Calculated properties

1. ZrZnInAl (space group Pmmm), Co substituting for Zn, 1 in 8: MACE-MPA-0 (machine-learned potential) substitutional energy 0.4 eV
2. RuFeTe₄ (space group P2/m), Te-site Bi (3-fold site), 1-in-16 replacement: r2SCAN meta-GGA substitutional energy 0.9 eV
3. HfCo₆Ge₄Si₂ (space group P312), Ge-site Pb (site 1 of 3), 1-in-12 replacement: r2SCAN meta-GGA substitutional energy 2.9 eV
4. MgAl₂O₄ (space group Cmcm), O-site Se (next to 2 Al and 2 Mg), 1-in-40 replacement: DFT (PBEsol) substitutional energy 7.7 eV